Simulation summary

Compound & Space group & Case & Theory & Result \\
\hline
Pd$_{3}$Cs$_{2}$S$_{4}$ & Fmmm, no. 69 & - & r²SCAN+rVV10 with independent particles and HSE06's gap & IPA optical dielectric constant 6.25; variation of the optical absorption onset with polarisation 0.45 eV; maximum theoretical power conversion efficiency (PCE) of a solar absorber layer 500 nm thick 11.7 %; optical absorption coefficient α at 589 nm 0.00 per μm \\
ZrSr$_{2}$TeO$_{6}$ & R-3, no. 148 & - & r²SCAN with independent particles and HSE06's gap & IPA optical dielectric constant 5.06; V-number 10.4; variation of the optical absorption onset with polarisation 0.04 eV; maximum theoretical power conversion efficiency (PCE) of a solar absorber layer 500 nm thick 5.9 %; optical absorption coefficient α at 589 nm 0.00 per μm \\
indium oxide chloride & Pmmn, no. 59 & gap: own, wavelength: 2000, thickness: 500 & r²SCAN+rVV10 with independent particles and r²SCAN+rVV10's gap & IPA optical dielectric constant 3.69 \\
BeNa$_{2}$Rb$_{2}$P$_{2}$ & R-3m, no. 166 & gap: HSE06, wavelength: 589, thickness: 500 & r²SCAN with independent particles and HSE06's gap & IPA optical dielectric constant 4.87 \\
MgAgLuS$_{3}$ & P3m1, no. 156 & - & an independent-particle absorption spectrum (r²SCAN, shifted to HSE06's gap) & IPA optical dielectric constant 5.72; long-wavelength birefringence in the independent-particle approximation 0.069; independent-particle refractive index in the long-wavelength limit 2.39; variation of the optical absorption onset with polarisation 0.43 eV; calculated optical absorption edge minus bandgap 1.48 eV \\
MoSc$_{2}$O$_{6}$ & P312, no. 149 & - & r²SCAN+rVV10 with independent particles and HSE06's gap & IPA optical dielectric constant 5.50; V-number 13.8; variation of the optical absorption onset with polarisation 0.13 eV; maximum theoretical power conversion efficiency (PCE) of a solar absorber layer 500 nm thick 1.2 %; optical absorption coefficient α at 589 nm 0.00 per μm \\
LaAgOTe & P4/nmm, no. 129 & - & r²SCAN with independent particles and r²SCAN's gap & IPA optical dielectric constant 7.86; variation of the optical absorption onset with polarisation 0.59 eV \\
CdKSb & P6$_{3}$/mmc, no. 194 & - & r²SCAN+rVV10 with independent particles and HSE06's gap & IPA optical dielectric constant 10.59; variation of the optical absorption onset with polarisation 1.54 eV; maximum theoretical power conversion efficiency (PCE) of a solar absorber layer 500 nm thick 26.4 %; optical absorption coefficient α at 589 nm 11.88 per μm \\